{"formula": "La₃Zn₈Al₃", "sg": "No. 71", "xc": "DFT-r2SCAN", "ε_2 at 3 eV excluding the intraband (Drude) term": 12, "ε_2 at 5 eV excluding the intraband (Drude) term": 8.5}
{"formula": "Pa₂N₂Po", "sg": "No. 139", "xc": "DFT-r2SCAN", "ε_2 at 0.5 eV excluding the intraband (Drude) term": 13, "ε_2 at 0.75 eV excluding the intraband (Drude) term": 8.4, "ε_2 at 1 eV excluding the intraband (Drude) term": 7.7, "ε_2 at 1.25 eV excluding the intraband (Drude) term": 5.0, "ε_2 at 1.5 eV excluding the intraband (Drude) term": 3.4, "ε_2 at 2 eV excluding the intraband (Drude) term": 4.3}
{"formula": "Ta₃WB₄", "sg": "No. 38", "xc": "DFT-r2SCAN", "ε_2 at 3 eV excluding the intraband (Drude) term": 13, "ε_2 at 5 eV excluding the intraband (Drude) term": 13}
{"formula": "Ag₅Ga", "sg": "No. 12", "xc": "DFT-r2SCAN", "ε_2 at 0.5 eV excluding the intraband (Drude) term": 82, "ε_2 at 0.75 eV excluding the intraband (Drude) term": 46, "ε_2 at 1 eV excluding the intraband (Drude) term": 26, "ε_2 at 1.25 eV excluding the intraband (Drude) term": 17, "ε_2 at 1.5 eV excluding the intraband (Drude) term": 9.6, "ε_2 at 2 eV excluding the intraband (Drude) term": 8.3}
{"formula": "La₂Ag₃In₄Ga", "sg": "No. 115", "xc": "DFT-r2SCAN", "ε_2 at 0.5 eV excluding the intraband (Drude) term": 72, "ε_2 at 0.75 eV excluding the intraband (Drude) term": 33, "ε_2 at 1 eV excluding the intraband (Drude) term": 22, "ε_2 at 1.25 eV excluding the intraband (Drude) term": 20, "ε_2 at 1.5 eV excluding the intraband (Drude) term": 27, "ε_2 at 2 eV excluding the intraband (Drude) term": 17}
{"formula": "YMgNi₂Ga₂", "sg": "No. 164", "xc": "DFT-r2SCAN", "ε_2 at 3 eV excluding the intraband (Drude) term": 9.6, "ε_2 at 5 eV excluding the intraband (Drude) term": 9.0}
{"formula": "La2PtCu3Ga4", "sg": "P-4m2", "xc": "DFT-r2SCAN", "ε_2 at 3 eV excluding the intraband (Drude) term": 6.8, "ε_2 at 5 eV excluding the intraband (Drude) term": 9.1}
{"formula": "Y₃Rh₂B₂N₃", "sg": "No. 139", "xc": "DFT-r2SCAN", "ε_2 at 3 eV excluding the intraband (Drude) term": 8.3, "ε_2 at 5 eV excluding the intraband (Drude) term": 6.5}
{"formula": "ordered Sr₀.₅Ca₀.₅Pd", "sg": "No. 225", "xc": "DFT-r2SCAN", "ε_2 at 3 eV excluding the intraband (Drude) term": 5.4, "ε_2 at 5 eV excluding the intraband (Drude) term": 3.7}
{"formula": "TiNbCu", "sg": "No. 129", "xc": "DFT-r2SCAN", "ε_2 at 3 eV excluding the intraband (Drude) term": 16, "ε_2 at 5 eV excluding the intraband (Drude) term": 12}
{"formula": "LiYPd₂P₂", "sg": "No. 164", "xc": "DFT-r2SCAN", "ε_2 at 3 eV excluding the intraband (Drude) term": 6.6, "ε_2 at 5 eV excluding the intraband (Drude) term": 8.0}
{"formula": "Y₂Cu₃AgAl₄", "sg": "No. 115", "xc": "DFT-r2SCAN", "ε_2 at 0.5 eV excluding the intraband (Drude) term": 53, "ε_2 at 0.75 eV excluding the intraband (Drude) term": 43, "ε_2 at 1 eV excluding the intraband (Drude) term": 29, "ε_2 at 1.25 eV excluding the intraband (Drude) term": 18, "ε_2 at 1.5 eV excluding the intraband (Drude) term": 17, "ε_2 at 2 eV excluding the intraband (Drude) term": 7.3}
{"formula": "Ca₂HfRh₄As₃", "sg": "No. 115", "xc": "DFT-r2SCAN", "ε_2 at 3 eV excluding the intraband (Drude) term": 14, "ε_2 at 5 eV excluding the intraband (Drude) term": 8.0}
{"formula": "Mg₄NiPtIn₂", "sg": "No. 187", "xc": "DFT-r2SCAN", "ε_2 at 0.5 eV excluding the intraband (Drude) term": 43, "ε_2 at 0.75 eV excluding the intraband (Drude) term": 22, "ε_2 at 1 eV excluding the intraband (Drude) term": 14, "ε_2 at 1.25 eV excluding the intraband (Drude) term": 12, "ε_2 at 1.5 eV excluding the intraband (Drude) term": 20, "ε_2 at 2 eV excluding the intraband (Drude) term": 21}
{"formula": "Sc4ZrRu5", "sg": "P4/mmm", "xc": "DFT-r2SCAN", "ε_2 at 0.5 eV excluding the intraband (Drude) term": 30, "ε_2 at 0.75 eV excluding the intraband (Drude) term": 14, "ε_2 at 1 eV excluding the intraband (Drude) term": 5.4, "ε_2 at 1.25 eV excluding the intraband (Drude) term": 3.4, "ε_2 at 1.5 eV excluding the intraband (Drude) term": 7.8, "ε_2 at 2 eV excluding the intraband (Drude) term": 13}
{"formula": "Ru2PtGa3", "sg": "Cmmm", "xc": "DFT-r2SCAN", "ε_2 at 3 eV excluding the intraband (Drude) term": 13, "ε_2 at 5 eV excluding the intraband (Drude) term": 7.5}